First-principles data

| compound | space group | case | functional | calculated energy gap [eV] | experimental value |
|---|---|---|---|---|---|
| Sc<sub>3</sub>LaS<sub>4</sub> | Pm-3m | (001) in-plane biaxial strain of +1.5% | HSE12 | 0.00 | - |
| TlAgSe<sub>2</sub> | C2/m | - | DFT-LDA | 0.00 | TlAgSe2 (phase not stated): band gap = 0.72 eV |
| cubic AlN | F-43m | -1% [111] uniaxial strain | DFT-LDA | 3.18 | unstrained AlN (zincblende, F-43m): band gap = 5.4 eV (298 K) |
| InAl3N4 | Amm2 | -1.5% biaxial strain in the (001) plane | GGA-PBEsol | 1.90 | - |
| Mg3MoN4 | Pmn21 | - | vdW-DF2 | 2.73 | - |
| NbCoGa2 | P4/mmm | on the lattice of VCoGa2 | r²SCAN | 0.00 | - |
| MoNbW2C2 | Pm | - | HISS | 0.00 | - |
| kesterite Cu2ZnSnSe4 | I-4 | - | B3LYP | 1.05 | band gap = 1.05 eV (single crystal, electrolyte electroreflectance) |